First-principles data

ωB97M-V/C-PCM//B3LYP-D4 with no outer waters gives the reaction of [Hg(C$_3$H$_4$N$_2$)(H$_2$O)$_5$]²⁺ with C$_3$H$_4$N$_2$ in water to give [Hg(C$_3$H$_4$N$_2$)$_2$(H$_2$O)$_2$]²⁺ and 3 H$_2$O (ligand, in any protonation state: imidazole) (remark: the same calculation in ωB97M-V/SMD missed its lab check) a log10 of the association constant at 25 °C of 8.9.

PBE0-D3(BJ)/SMD//B3LYP-D4 with 12 explicit outer waters predicts that the reaction [Ga(C$_5$H$_7$O$_2$)(H$_2$O)$_4$]²⁺ + C$_5$H$_7$O$_2$⁻ ⇌ [Ga(C$_5$H$_7$O$_2$)$_2$(H$_2$O)$_2$]⁺ + 2 H$_2$O in aqueous solution (ligand, in any protonation state: acetylacetonate) (remark: the same calculation in ωB97M-V/SMD missed its lab check; the method's mean absolute error on like measurements is 3.3 log units) has a log10 of the association constant at 25 °C of 11.4.

ωB97M-V/SMD//B3LYP-D4 with 12 explicit outer waters plus a DLPNO-CCSD(T) correction found without them predicts that the reaction [Au(C$_2$H$_5$NO$_2$)(OH)(H$_2$O)$_2$]²⁺ + C$_2$H$_4$NO$_2$⁻ ⇌ [Au(C$_2$H$_4$NO$_2$)$_2$]⁺ + 3 H$_2$O in aqueous solution (ligand, in any protonation state: glycinate) (remark: the same calculation in ωB97M-V/SMD missed its lab check; the method's mean absolute error on like measurements is 2.3 log units; a structure keeps a stray imaginary mode) has a log10 of the association constant at 25 °C of 19.5.

r2SCAN-D4/SMD//B3LYP-D4 with 12 explicit outer waters predicts that the binding of H$_3$SiO$_4$⁻ to [Sn(H$_3$SiO$_4$)(H$_2$O)$_3$]⁺ in water to form [Sn(H$_3$SiO$_4$)$_2$(H$_2$O)$_2$] and H$_2$O (ligand, in any protonation state: silicate) (remark: the same calculation in ωB97M-V/SMD missed its lab check; the method's mean absolute error on like measurements is 2.9 log units) has a log10 of the association constant at 25 °C of 4.0.

ωB97M-V/C-PCM//B3LYP-D4 with no outer waters gives the aqueous equilibrium [Cr(C2H3N3)(H2O)5]³⁺ + C2H3N3 ⇌ [Cr(C2H3N3)2(H2O)4]³⁺ + H2O (ligand, in any protonation state: 1,2,4-triazole) (remark: the same calculation in ωB97M-V/SMD missed its lab check) a log10 of the association constant at 25 °C of 7.6.

PBE0-D3(BJ)/SMD//B3LYP-D4 with 12 explicit outer waters predicts that the aqueous-phase ligand exchange [Y(C$_2$H$_3$O$_2$)(H$_2$O)$_6$]²⁺ + C$_2$H$_3$O$_2$⁻ → [Y(C$_2$H$_3$O$_2$)$_2$(H$_2$O)$_5$]⁺ + H$_2$O (ligand, in any protonation state: acetate) (remark: the same calculation in ωB97M-V/SMD missed its lab check; the method's mean absolute error on like measurements is 3.3 log units) has a log10 of the association constant at 25 °C of -0.6.

DLPNO-CCSD(T)/CBS//B3LYP-D4 plus ωB97M-V/SMD solvation with no outer waters predicts that the aqueous equilibrium [Pt(C3H4N2)(H2O)3]²⁺ + C3H4N2 ⇌ [Pt(C3H4N2)2(H2O)2]²⁺ + H2O (ligand, in any protonation state: imidazole) (remark: the same calculation in ωB97M-V/SMD missed its lab check; the method's mean absolute error on like measurements is 9.5 log units) has a log10 of the association constant at 25 °C of 16.1.

ωB97M-V/SMD//B3LYP-D4 with no outer waters predicts that the aqueous equilibrium [Rh(H2O)6]³⁺ + NH2OH ⇌ [Rh(NH2OH)(H2O)5]³⁺ + H2O (ligand, in any protonation state: hydroxylamine) (remark: this method missed its lab check; the method's mean absolute error on like measurements is 9.3 log units) has a log10 of the association constant at 25 °C of 11.9 and a ΔG°_rxn(25 °C) of -68.2 kJ mol⁻¹.